First-principles data

formula & system & theory & remark & result \\
\hline
Cl at the fcc Ir Σ9 (114)[1-10] symmetric tilt GB & solute concentration at the boundary of 1 atom/1.25 nm² & DFT-r2SCAN & not checked against measurements; the parted cell's thin grains changed as it relaxed & energy change on moving the solute from a substitutional site in bulk Ir to its most stable site on either fracture surface -6.85 eV \\
Th at the Ir/TiN coincidence phase boundary with (111) planes facing each other and Ti-terminated TiN & area per solute 1.02 nm², supercell with 16:13 surface cells, rotation angle 13.9°, in-plane strains in TiN of 0.8% and 0.8% & DFT-r2SCAN & not checked against measurements; an idealized interface, with no sites tried inside the TiN; the conductor would break within itself first & free-surface segregation energy in iridium, solute on the Ir fracture surface, referenced to a bulk substitutional site (negative if bound) -4.48 eV \\